DFT results

- Ia-3 phase of In₂O₃ with hydrogen incorporated at 2.08% of its oxygen sites (9.5×10²⁰ dopants per cm³), periodic array of neutral dopants, at the undoped r2SCAN lattice, no spin-orbit coupling: HSE06 on r²SCAN geometries (remark: this method missed its lab check) calculated change in the band gap (undoped host with as many electrons in jellium) -0.108 eV, rise of the absorption edge (undoped host with as many electrons in jellium) 1.134 eV, optical effective mass (undoped host with as many electrons in jellium) 0.368 m_e, unscreened plasma energy (undoped host with as many electrons in jellium) 1.89 eV
- F-43m InAs containing 2.8×10²⁰ cm⁻³ of Te_As defects (1.56% of As sites), periodic array of neutral dopants, at the undoped r2SCAN+rVV10 lattice, no spin-orbit coupling: DFT-r2SCAN (remark: the same calculation in HSE06 missed its lab check) calculated change in the band gap (undoped host with as many electrons in jellium) -0.004 eV